First-principles data

According to LAK, Sr2SbTaO6 [Fm-3m, no. 225] (P = 6 GPa) has a theoretical band gap of 1.57 eV.